First-principles data

According to r²SCAN, C3N2Zr5 [No. 166] has a nearest neighbours (Zr–C) of 2.29 Å and a nearest neighbours (Zr–N) of 2.34 Å.

At the r2SCAN+rVV10 level, Fe2Te2Y5 [No. 63] shows a nearest neighbours (Fe–Fe) of 2.34 Å, a nearest neighbours (Y–Fe) of 2.88 Å and a nearest neighbours (Y–Te) of 3.14 Å.

At the r²SCAN level, C5Hf4Nb [No. 166] shows a nearest neighbours (Nb–C) of 2.27 Å and a nearest neighbours (Hf–C) of 2.30 Å.

According to r2SCAN+U, brownmillerite-type AlCa2MnO5 has a nearest neighbours (Al–O) of 1.74 Å, a nearest neighbours (Mn–O) of 1.92 Å and a nearest neighbours (Ca–O) of 2.29 Å.

At the r2SCAN+U level, Ag6CoF12 [No. 2] shows a nearest neighbours (Co–F) of 1.87 Å and a nearest neighbours (Ag–F) of 2.13 Å.

According to r2SCAN+rVV10, Rb2TbScTe4 [P2/m] has a nearest neighbours (Sc–Te) of 2.98 Å, a nearest neighbours (Tb–Te) of 3.08 Å and a nearest neighbours (Rb–Te) of 3.56 Å.

According to r2SCAN+U, Ba2NiO4 [No. 139] has a nearest neighbours (Ni–O) of 1.92 Å and a nearest neighbours (Ba–O) of 2.71 Å.

At the r2SCAN+rVV10 level, sulvanite-type Cu3TaTe4 shows a nearest neighbours (Cu–Te) of 2.59 Å and a nearest neighbours (Ta–Te) of 2.65 Å.